First-principles data

Crystal  Space group  System  Method  Remark  Result
Ti8C4N  R-3m  Mo substituting for Ti (4-fold site), 1 in 16  PBEsol  -  density of states within about 0.4 eV of the Fermi level 0.469 states/eV per atom
monoclinic Zn$_2$GeSi$_2$O$_8$  C2/m, No. 12  neutral Si-on-Zn antisite defect, 39-atom cell  SOGGA11-X  -  calculated gap between filled and empty levels 4.022 eV
AlB2  P6/mmm  Ti substituting for Al, 1 in 24  r²SCAN+SOC  -  density of states within about 0.4 eV of the Fermi level 0.114 states/eV per atom
HfZrBiSb  -  (11-20) film, about 10 Å thick, with Pb for the outermost Bi  rMS-RPBEl  -  work function 3.76 eV
orthorhombic NbMoSSe$_3$  Pmm2, No. 25  neutral Se-on-S antisite defect, 24-atom cell, from the pure elements  r2SCAN  doubtful: it includes the strain energy of another functional's geometry  formation energy 0.42 eV
YRuGa3  Pm-3m  Ge substituting for Ga (14-fold site), 1 in 18  HSE06  -  substitution energy -0.40 eV
Sc2Rh4ZnSn  R-3m  Al substituting for Zn, 1 in 4  r²SCAN+rVV10  -  density of states within about 0.4 eV of the Fermi level 0.390 states/eV per atom
tetragonal BaPtIn$_3$  P4/nmm, No. 129  (100)-oriented surface, 9.6 Å film  HSE06  -  work function 3.55 eV